Simulation summary

crystal  space group  theory  electron MFP at 300 K [nm]
Cd₂Ca  No. 74  phonons alone in PBEsol, at 300 K  7.5
RhMg₂H₂  No. 139  phonons alone in PBEsol, at 300 K  7.8
Zn₂Sr₂Br  No. 194  phonons alone in PBEsol, at 300 K  8.1
Ru5B7  P-6m2  phonons alone in PBEsol, at 300 K  24.5
Zr2NH  P3m1  phonons alone in PBEsol, at 300 K  12.4
ScNbOs2  Fm-3m  phonons alone in PBEsol, at 300 K  78.1
BiPdLi  No. 216  phonons alone in PBEsol, at 300 K  7.4
RhCuBe2  Fm-3m  phonons alone in PBEsol, at 300 K  12.5